{"formula": "Ca2AgGaTe4", "sg": "I-42m", "xc": "DFT (PBEsol)", "electron effective mass m* [mₑ]": 0.18}